Simulation summary

Task: estimate the r2SCAN+rVV10 result for bis(acetylacetonato)dicarbonylruthenium adsorbed on a-MoO₃ with 4.1 OH/nm² (Mo native oxide model) (1.46 nm² surface unit cell) (remark: one patch of a glass that a learned potential made).
Answer: d(O_ads–H_surf), shortest 1.51 angstrom and net QTAIM (Bader) charge of the adsorbed species 0.10 e

Task: estimate the r2SCAN+rVV10 result for Mo(CO)6 adsorbed on a full inhibitor layer of acetylacetone (enol) (bound by Hacac + OH* → C5H7O2* + H2O; 3.6 per nm²) on amorphous Al2O3 with 7.2 OH per nm² (1.11 nm² cell) (remark: one patch of a glass that a learned potential made; the slab has a lower form).
Answer: d(O_ads–H_surf), shortest 2.35 angstrom, vertical distance of the precursor's Mo above the undisturbed layer's highest heavy atom 1.6 angstrom and net QTAIM (Bader) charge of the adsorbed species -0.03 e

Task: estimate the r2SCAN+rVV10 result for (cyclopentadienyl)trimethoxohafnium adsorbed on a full inhibitor layer of bis(dimethylamino)dimethylsilane (bound by SiMe2(NMe2)2 + H* → SiC4H12N* + C2H7N; 2.1 per nm²) on a-SiO₂ (4.1 OH/nm²) (1.45 nm² surface unit cell) (remark: one patch of a glass that a learned potential made; the slab has a lower form).
Answer: d(O_ads–H_surf), shortest 1.66 angstrom, vertical distance of the precursor's Hf above the undisturbed layer's highest heavy atom 0.3 angstrom and net QTAIM (Bader) charge of the adsorbed species 0.04 e

Task: estimate the r2SCAN+rVV10 result for MoO2Cl2 adsorbed on a full inhibitor layer of dichlorodimethylsilane (bound by SiMe2Cl2 + H* → SiC2H6Cl* + HCl; 2.6 per nm²), less one molecule per cell, on amorphous Si3N4 with 4.3 NH2 and 4.3 NH per nm² (1.16 nm² cell) (remark: one patch of a glass that a learned potential made; the slab has a lower form).
Answer: d(O_ads–H_surf), shortest 2.05 angstrom, d(Cl_ads–H_surf), shortest 2.40 angstrom, d(Mo_ads–N_surf), shortest 2.25 angstrom, vertical distance of the precursor's Mo above the undisturbed layer's highest heavy atom -0.6 angstrom and net QTAIM (Bader) charge of the adsorbed species -0.25 e